{"formula": "Pb3SnS2Se2", "sg": "Pmmm", "xc": "DFT (PBE)", "lattice parameter along the a axis [Å]": 4.304, "b-axis length [Å]": 6.071, "c-axis lattice parameter [Å]": 8.612, "crystal density [g/cm³]": 7.102, "average nearest-neighbor distance [Å]": 3.025, "shortest center-to-vertex distance in the Pb coordination polyhedron [Å]": 3.035}
{"formula": "SbIn", "sg": "Pm-3m", "case": "on the lattice of RhIn", "xc": "DFT (r2SCAN)", "average DOS within approximately ±0.2 eV of the Fermi level [states/eV per atom]": 0.378, "⟨v_F⟩ [10⁵ m/s]": 17.08}
{"formula": "NbW3Se8", "sg": "Pmm2", "case": "+2.4% uniaxial strain along [100]", "xc": "PBE+D3(BJ)", "average DOS within approximately ±0.4 eV of the Fermi level [states/eV per atom]": 0.261, "elastic strain energy [meV per atom]": 5.847, "uniaxial stress (tension positive) [GPa]": 3.870}
{"formula": "MnBO3", "sg": "R-3", "xc": "DFT (PBEsol)", "formation energy per atom [eV/atom]": -2.1}
{"formula": "CuAl2", "sg": "I4/mmm", "xc": "PBE+D3(BJ)", "average DOS within approximately ±0.2 eV of the Fermi level [states/eV per atom]": 0.347, "⟨v_F⟩ [10⁵ m/s]": 11.36}
{"formula": "Lu2CoGe2", "sg": "C2/m", "xc": "DFT (PBE)", "highest spin moment of any atom [Bohr magnetons]": 0.000}
{"formula": "Sn2SiC", "sg": "Cm", "xc": "DFT (PBEsol)", "average DOS within approximately ±0.2 eV of the Fermi level [states/eV per atom]": 0.194}
{"formula": "vacancy-ordered double perovskite Cs2HfCl6", "xc": "r2SCAN+rVV10", "remark": "doubtful: it includes the strain energy of another functional's geometry", "formation energy per atom [eV/atom]": -2.4}
{"formula": "CoPdTe4", "sg": "P2/m", "case": "-0.8% biaxial strain in the (001) plane", "xc": "DFT-LDA", "largest Co–ligand distance in the first coordination shell [Å]": 2.517, "lattice strain perpendicular to the (001) planes [%]": 0.627}
{"formula": "GaVS4", "sg": "Cmmm", "case": "at 6 GPa", "xc": "DFT (PBE)", "average DOS within approximately ±0.2 eV of the Fermi level [states/eV per atom]": 0.376}
{"formula": "NbSSe", "case": "2D slab", "xc": "DFT (PBE)", "average DOS within approximately ±0.2 eV of the Fermi level [states/eV per atom]": 0.971}
{"formula": "Cd3S2Se", "sg": "P3m1", "xc": "PW91", "formation energy per atom [eV/atom]": -0.6}